Simulation summary

Task: estimate the r²SCAN result for the (111) surface of Ni3B in Pnma (no spin).
Answer: work function φ 4.7 eV

Q: What does r2SCAN+rVV10 give for NiAl2S4 in P-3m1?
A: The calculated density is 2.96 g/cm³, the energy relative to competing phases is 15 meV atom⁻¹ and the cohesive energy (E_coh) is 4.56 eV/atom.

Task: estimate the r²SCAN result for the (001) surface of rock-salt LaTe in Fm-3m.
Answer: work function φ 2.8 eV

Q: What does r²SCAN give for TiAu2Al5 in Pmma?
A: The calculated density is 7.45 g/cm³, the energy relative to competing phases is 219 meV atom⁻¹, the cohesive energy (E_coh) is 3.96 eV/atom and the DOS(EF) is 0.37 per eV per atom.

Q: What does r²SCAN give for the (001) surface of Ca2CO4 in Pnma?
A: The γ_surf is 0.8 J/m².

Task: estimate the HSE06+D3 result for PbSe in Cmcm.
Answer: theoretical band gap 1.2 eV
In experiments on PbSe (NaCl type, Fm-3m), the band gap is 0.26 eV (at L).

Task: estimate the HSE06+D3 result for Hg3(BF4)2ClF3 in R-3.
Answer: volume 14 A^3/atom

Task: estimate the r²SCAN result for Co5ZnB2 in I4/mcm (remark: the magnetic order is undecided).
Answer: max. atomic moment 1.27 μB, net magnetization 0.86 T, spin polarization ratio at the Fermi energy (absolute value) 60 % and energy gain of the FM state over the most stable alternative spin configuration 2 meV per magnetic atom

Task: estimate the r2SCAN+rVV10 result for KNa2SbSe3 in P213.
Answer: volume 28 A^3/atom

Task: estimate the r²SCAN result for Sc2Zr4GeSe12 in C2/m.
Answer: K0 34 GPa

Q: What does LDA give for Sc6Ta2C7 in Fm-3m?
A: The calculated density is 6.49 g/cm³, the energy relative to competing phases is 34 meV atom⁻¹ and the DOS(EF) is 0.35 per eV per atom.

Q: What does r²SCAN give for AgNi2AlO6 in C2/m?
A: The calculated density is 5.09 g/cm³, the energy relative to competing phases is 13 meV atom⁻¹ and the cohesive energy (E_coh) is 4.69 eV/atom.

Q: What does r²SCAN give for Rb3GdLu2O6 in P63/mcm?
A: The formation enthalpy is -2.9 eV/atom.

Task: estimate the r²SCAN result for the (001) facet of IrMoO6 in P21/c.
Answer: adsorption energy of the undissociated H2 molecule with the r²SCAN meta-GGA -0.08 eV

Q: What does r²SCAN give for a H interstitial (H_{i}) in ThPdIn in P-62m?
A: The H binding energy (one added atom) is 0.37 eV, the ΔV_rel(H_i) is 3.7 Å3 and the change in total magnetization of the cell upon insertion of one H atom is 0.00 μB.

Task: estimate the r2SCAN+rVV10 result for the (213) surface of Cu2BeSnTe4 in I-4 (remark: may be polar).
Answer: γ_surf 0.6 J/m²

Task: estimate the r2SCAN+rVV10 result for Cd3AsCl3 in Pm.
Answer: K0 21 GPa

Q: What does HSE06 give for CaAl2ThO6 in R32?
A: The theoretical band gap is 6.5 eV.

Q: What does r2SCAN+U give for La2ZnO4 in P42/ncm?
A: The rigidity modulus is 52 GPa and the Young's modulus (Y) is 138 GPa.

Q: What does r2SCAN+D4 give for Sb16Te3 in R-3m?
A: The volume is 31 A^3/atom.

Task: estimate the HSE06 result for PbGa8Ti7O28 in P1.
Answer: theoretical band gap 4.1 eV

Task: estimate the r²SCAN result for the (112) facet of LaMn2AsN in Cmcm (remark: on (112), nearest to Mn).
Answer: dissociative chemisorption energy of NH3 with fragments on neighbouring sites at the r²SCAN level -1.47 eV

Task: estimate the r2SCAN+rVV10 result for Pt3Bi4Te2 in P31m.
Answer: volume 26 A^3/atom

Q: What does HSE06 give for RhSn10Ge4SbO32 in Cm?
A: The theoretical band gap is 1.7 eV.